DFT results

Compound	Symmetry	Case	Method	Remark	Result
Sc2Se	P63/mmc	(10-11) surface, 8.9 Å film	r2SCAN+SOC	-	near-Fermi-level density of states (DOS, window half-width ≈ 0.2 eV) 1.044 states/eV per atom
Ta-Rh-Co compound TaRhCo$_4$	F$\bar{4}$3m	Mo substituting for Ta, on 1 of 4 sublattice sites	DFT-PBEsol	-	near-Fermi-level density of states (DOS, window half-width ≈ 0.4 eV) 1.373 states/eV per atom; spin polarisation in the vicinity of the Fermi level -49.16 %; total spin moment m$_s$ of the cell 21.29 μ_B; largest on-site spin moment 1.334 μ_B
nickel zinc germanide (Ni$_4$Zn$_3$Ge)	I4/mmm	(100) surface, 7.7 Å thick layer	HISS	-	computed band gap E$_g$ 0.00 eV
copper indium telluride	Pmn2$_1$	neutral Cu-on-Te antisite defect (next to 3 Cu and 1 In), calculated in a cell of 32 atoms	DFT-r2SCAN	-	maximum host-atom displacement 2.752 angstrom
GaTaO4	C2/m	(001) surface, 19.1 Å film	SOGGA	-	ionization potential (IP) 6.86 eV
PdPt$_7$Ge$_3$Si$_5$	Pm	neutral Pt vacancy (next to 1 Ge, 4 Pt and 5 Si), 32 atoms per supercell, pure elements as reference	TPSS	doubtful: it includes the strain energy of another functional's geometry	E$_{form}$ 1.93 eV
Pd-Ag-Cu-Sn compound PdAgCu$_4$Sn$_2$	Pm	neutral Sn-on-Cu antisite defect (site 1 of 4), 32 atoms per supercell, pure elements as reference	PET-OMat-S (machine-learned potential)	-	E$_{form}$ 0.62 eV
barium antimonide (BaSb$_3$)	C2/m	Si substituting for Sb (3-fold site), on 1 of 24 sublattice sites	DFT-PBEsol	-	near-Fermi-level density of states (DOS, window half-width ≈ 0.4 eV) 0.226 states/eV per atom
palladium platinum germanide (Pd$_3$PtGe$_2$)	C2/c	(001) surface, 7.6 Å thick layer	DFT-PBEsol	-	electron work function 4.71 eV
cadmium mercury zinc sulfide (CdHg$_2$Zn$_3$S$_6$)	P3m1	In substituting for Zn (site 1 of 3), on 1 of 12 sublattice sites	DFT-r2SCAN	-	cell length a 3.989 angstrom; c-axis length 19.98 angstrom; ⟨d$_{NN}$⟩ (dopant site, 4-fold coordination) 2.530 angstrom; volume change per atom 1.761 %
RbGeF$_2$Cl	P2$_1$/m	neutral interstitial Ar atom, 40 atoms per supercell, pure elements as reference	r2SCAN+rVV10	-	E$_{form}$ 0.72 eV
HfZrTa2Se8	-	sheet	DFT-r2SCAN	-	electron work function 4.96 eV